With LDA, we obtain for the point defect P_As (next to 6 Cr and 3 Ti) in AsCrTi (space group P-62m) (1/9 substitution) (remark: doubtful: it includes the strain energy of another functional's geometry) a substitution energy E_sub of -1.54 eV.

Calculations on the point defect Hf_Sc (8-fold site) in Sc₅Si₃ (space group P6₃/mcm) (1/30 substitution) with r2SCAN yield a substitution energy E_sub of 0.26 eV.

With r²SCAN+D3(BJ), we obtain for the point defect Au_Cd (site 2 of 2) in AcBiCd₂O₆ (space group R3) (1/6 substitution) a substitution energy E_sub of 3.44 eV.

With HSE06, we obtain for the point defect Be_Pd (site 2 of 2) in D022 Pd₃Ta (1/27 substitution) a substitution energy E_sub of 1.06 eV.

Calculations on the point defect Ti_Cd in orthorhombic CdP₂ (1/8 substitution) with r2SCAN yield a substitution energy E_sub of 0.03 eV.

Calculations on the point defect Ge_In in In₂SnZr₅ (space group I4/mcm) (1/8 substitution) with r²SCAN+rVV10 yield a substitution energy E_sub of -1.54 eV.

With r2SCAN, we obtain for Pt substituting for Ir (14-fold site) in Sc2Ir5P2 (space group P4/mmm) (1 in 20) a substitution energy E_sub of -0.72 eV.

With r²SCAN+rVV10, we obtain for the point defect S_As (site 3 of 5) in Al₃As₅In₃P (space group Pm) (1/10 substitution) a substitution energy E_sub of 0.04 eV.